Calculated properties

Q: What does EAM (force field) give for Co5NiCu [R3m, no. 160] (remark: without LO-TO splitting)?
A: The highest phonon wavenumber at q = 0 (without LO–TO splitting) is 308 cm-1.

Q: What does vdW-DF3-opt2 give for Ta substituting for Y in YB6 [Pm-3m] (1 in 4)?
A: The average DOS within approximately ±0.4 eV of the Fermi level is 0.177 states/eV per atom.